An F atom (in F5W; bonded to W; F-W 1.86 Å) of reacted WF6 (split into F5W (on Ga and O) and F (on Ga)) on bare β-Ga2O3(010) (coverage 0.73 per nm²) was studied in r2SCAN ΔSCF on r2SCAN+rVV10 geometries (remark: its lab check passed, but had no case like this; the surface is metastable, as it has a lower form; other products may be lower; less sure, as electrons probably drifted into a level that the hole pulls down), where its F 1s core ionization energy (relative to the vacuum level of the surface with no adsorbate, calibrated using one experimental peak) equals 690.66 eV.